Simulation summary

HSE06 run on Sc-Co compound Sc4Co3 (R-3m) finished: E_form = -0.06 eV per atom
HSE06 run on Th-Pb compound ThPb (P4/mmm) (remark: doubtful: it includes the strain energy of another functional's geometry) finished: E_form = -0.43 eV per atom
AM05 run on Mg-Ir-Al compound Mg5Ir6Al (Immm) (remark: doubtful: it includes the strain energy of another functional's geometry) finished: E_form = -0.31 eV per atom
SevenNet-l3i5+D3(BJ) (machine-learned potential) run on C4H12F2CuN20 (P4nc) finished: E_form = -0.19 eV per atom
MS0 run on tin tungsten sulfide SnW2S8 (P-3m1) (remark: doubtful: it includes the strain energy of another functional's geometry) finished: E_form = -0.02 eV per atom
r²SCAN run on ordered K1.75Na0.25O (Imm2) finished: E_form = -1.14 eV per atom
RPA@r2SCAN run on AgGaS2 (P3m1) finished: E_form = -0.57 eV per atom; vs experiment: AgGaS2 (I-42d): formation enthalpy -302.8 kJ/mol, or -0.7846 eV/atom (298 K, EMF)
BLYP run on barium scandium carbide Ba2ScC4 (I4/mmm) (remark: doubtful: it includes the strain energy of another functional's geometry) finished: E_form = 0.93 eV per atom
HSE06 run on TiNi6Pb (P4/mmm) finished: E_form = -0.15 eV per atom
BLYP run on Pb5Sn2Se7 (Immm), Immm order with 48% unlike pairs (remark: doubtful: it includes the strain energy of another functional's geometry) finished: E_form = -0.58 eV per atom
PBEsol run on ordered Cs3OCl0.5Br0.5 (Cmmm) finished: E_form = -1.39 eV per atom
LDA run on Tl2NiCl5 (I4mm) (remark: doubtful: it includes the strain energy of another functional's geometry) finished: E_form = -0.89 eV per atom
rev-vdW-DF2 run on TiVIr6 (P-6m2) (remark: doubtful: it includes the strain energy of another functional's geometry) finished: E_form = -0.59 eV per atom
OFR2 run on Ir-Cu compound IrCu5 (R32) finished: E_form = 0.08 eV per atom
r²SCAN run on TaTiAlMo5 (I4mm) finished: E_form = -0.07 eV per atom
r²SCAN run on LaY2ScP4 (Imma) finished: E_form = -1.75 eV per atom
PBEsol run on CaTiAs2O8 (P-3) finished: E_form = -1.99 eV per atom
PBEsol run on PtNi2Si4 (R-3m) finished: E_form = -0.56 eV per atom
rMS-RPBEl run on cadmium niobium oxide CdNbO3 (R-3) (remark: doubtful: it includes the strain energy of another functional's geometry) finished: E_form = -1.82 eV per atom
PBEsol run on Pt2Ni (Cmcm) finished: E_form = -0.06 eV per atom
r²SCAN run on B4AlP3Sb2 (Imm2) finished: E_form = 0.01 eV per atom
MS1 run on niobium tungsten iridium oxide Nb2WIrO8 (Imm2) finished: E_form = -1.98 eV per atom
LAK run on tungsten antimonide WSb2 (Pa-3) finished: E_form = 0.95 eV per atom
PET-OMat-S (machine-learned potential) run on ordered MnGaAl0.5In0.5 (Cm) finished: E_form = -0.08 eV per atom